Formula & Space group & System & Theory & Remark & Result \\
\hline
antipolar orthorhombic HfO$_2$ (space group Pbca) with substitutional silicon at 3.12% of cation sites and charge-uncompensated vacancies at 3.12% of O sites & - & stress-free, one quasi-random Hf31SiO62 cell & r2SCAN+rVV10 & not checked against measurements & pseudocubic lattice parameter, shortest axis 4.975 Å; intermediate pseudocubic lattice constant 5.054 Å; max(a$_{pc}$, b$_{pc}$, c$_{pc}$) 5.221 Å \\
a shorted capacitor of wurtzite Al0.67Sc0.33N (0001) between Al-ended RhAl(001) electrodes & - & 8 cation planes thick, ordered alloy with zigzag chains of the rarer cation, CsCl-type RhAl strained to fit the film, abrupt single-domain model & spin-polarized r2SCAN+rVV10 on geometries relaxed without spin & the same calculation in HSE06 missed its lab check; the electrode is strained by up to 5.3% & electron barrier height for polarization directed away from the interface 0.46 eV; n-type Schottky barrier with polarisation pointing towards the interface 1.54 eV; p-type Schottky barrier with polarisation pointing away from the interface 2.98 eV; p-type SBH (polarization into the interface) 1.90 eV \\
Au on Pt's site beside a vacancy of Se in free-standing monolayer 1T-PtSe2 & - & - & dielectric-dependent range-separated hybrid r2SCAN & - & q at E$_F$ = E$_{VBM}$ + E$_g$/2 0.00 e; q$_{max}$ (stable charge states) 1 e; smallest stable q (signed) -1 e \\
BSG oxide with a 4:15 B-to-Si atomic ratio (simulation cell Si$_{30}$B$_8$O$_{72}$) & - & reaction B-O + H2O → B-OH + H-O of one molecule with one B-O bond, at one 1.36 Å bond picked for a low transition state, with the attacked B bonded to 3 O, and the leaving O to 1 B and 1 Si at an angle of 141° to the bond & rev-vdW-DF2 on r2SCAN+rVV10 geometries & the same calculation in r2SCAN+rVV10 missed its lab check on reaction energies; the glass is a bond-switching model & energy of reaction from the separated gas molecule and glass, negative when energetically favored -0.40 eV \\
otherwise hydrogen-covered germanium (001)-(2×1) surface & - & reaction SiH2Cl2(g) → SiHCl2* + H* (dissociative adsorption) at the two atoms of one dimer (bare Ge and bare Ge), 2.56 nm² cell & HSE06-D3(BJ)//r2SCAN+rVV10 with a ωB97M-V cluster correction & r2SCAN+rVV10 missed its lab check on barriers & surface reaction barrier from the adsorbed reactant, E$_{act}$ 0.75 eV; ΔE$_{TS}$ with reactants at infinite separation as reference 0.18 eV; reverse barrier 2.09 eV; overall energy barrier (largest rise from any state to a later one) 0.75 eV \\
reaction AlI$_2$* + CuI* → AlI$_3$* + Cu* on the Al-terminated θ-CuAl$_2$(001) surface & - & - & harmonic transition-state theory on RPBE//rev-vdW-DF2 & the saddle is only one stage's, and another may be higher; DFT didn't follow the whole path & base-10 logarithm of the per-site forward rate constant in s⁻¹ at 200 °C and unit coverages 6.4; base-10 logarithm of the per-site forward rate constant in s⁻¹ at 300 °C and unit coverages 7.4; base-10 logarithm of the per-site forward rate constant in s⁻¹ at 400 °C and unit coverages 8.1 \\
an O vacancy near the interface of SiO2 on 4H-SiC(11-20) & - & 0.0 Å into the amorphous SiO2 from interface 1, total charge 0, reaction: Si-Si + H2O → Si-OH + H-Si & HSE06 & one path at one site in one model; an end point may not be fully relaxed; may include a change elsewhere in the stack; not checked against measurements & saddle-point energy relative to the neutral site and H$_2$O at infinite separation 1.74 eV; ΔE$_{FS}$ vs. neutral site + H$_2$O(g) 0.18 eV \\
zinc-blende gallium monoarsenide & F-43m & $\mathrm{Ti_{Ga}}$, net spin 0 μB at charge +1 and 1 μB at charge 0 & DD-r2SCAN & such values missed their lab check & lattice relaxation energy in charge state +1, starting from the relaxed structure of charge state 0 0.12 eV; S$_{HR}$ in charge state +1, from the geometry of charge state 0 5.4; ħω_eff, charge state q = +1, along the +1/0 configuration coordinate 21 meV; lattice relaxation energy in charge state 0, starting from the relaxed structure of charge state +1 0.12 eV; S$_{HR}$ in charge state 0, from the geometry of charge state +1 5.4; ħω_eff, charge state q = 0, along the +1/0 configuration coordinate 21 meV \\